Simulation summary

* WSeTe, sheet: DFT-PBEsol E_form -0.3 eV atom⁻¹
* wurtzite aluminum arsenide [No. 186]: WC (remark: doubtful: it includes the strain energy of another functional's geometry) E_form -0.5 eV atom⁻¹; vs lab value: AlAs (F-43m): formation enthalpy -27.8 kcal/mol (298 K)
* rock-salt lanthanum phosphide [No. 225]: DFT (LDA) E_form -1.6 eV atom⁻¹; vs lab value: formation enthalpy -72.2 kcal/mol (NaCl type)
* Hg5S4Se [No. 8]: vdW-DF-cx (remark: doubtful: it includes the strain energy of another functional's geometry) E_form -0.2 eV atom⁻¹
* MnGa [No. 198]: r2SCAN+rVV10 (remark: doubtful: it includes the strain energy of another functional's geometry) E_form -0.1 eV atom⁻¹
* ZrSSe [P3m1]: DFT (LDA) E_form -1.5 eV atom⁻¹
* TaMoS2Se2, isolated sheet: PW91 (remark: doubtful: it includes the strain energy of another functional's geometry) E_form -0.9 eV atom⁻¹
* WHfS2Se2 [P-6m2]: DFT (LDA) E_form -1.0 eV atom⁻¹
* NbVN2 [No. 25]: DFT (r2SCAN) E_form -1.3 eV atom⁻¹
* α-gallium phosphate: MACE-MPA-0 (machine-learned potential) E_form -2.3 eV atom⁻¹; vs lab value: formation enthalpy -1413 kJ/mol, or -2.441 eV/atom (trigonal)
* Zn2STe [No. 156]: SevenNet-0 (machine-learned potential) E_form -0.6 eV atom⁻¹
* Ba2PbTiO6 [No. 225]: r2SCAN+rVV10 E_form -2.7 eV atom⁻¹
* Co2Te3O9 [No. 176]: PBE+U E_form -1.3 eV atom⁻¹
* In5AlSb6 [No. 71]: DFT-PBEsol (remark: doubtful: it includes the strain energy of another functional's geometry) E_form 0.1 eV atom⁻¹
* V2RhCoGe2 [No. 31]: MACE-MPA-0 (machine-learned potential) E_form -0.3 eV atom⁻¹
* Hf2ZrSiO8 [No. 35]: MACE-MPA-0 (machine-learned potential) E_form -3.3 eV atom⁻¹